1. Sn2Au2LaBa [P-3m1, trigonal]: MACE-MPA-0 (machine-learned potential) bulk modulus 41 GPa